DFT results

According to HSE06, an Au_In center in c-In₂O₃ (charge +1, spin 1/2, on the In site with 6 O at a mean 2.18 Å, about Ci symmetry, nucleus: In with 6 O at 2.13 to 2.23 Å, 3.87 Å from the atom with the most spin, mean of 2 alike) (remark: this charge is never the stable one; rough, as it's sensitive to the k-mesh; the isotropic part lacks core polarization) has an isotropic part of the ¹¹⁵In hyperfine interaction of -29.3 MHz and a ¹¹⁵In dipolar hyperfine coupling T (A∥ = A_iso + 2T) of 2.56 MHz.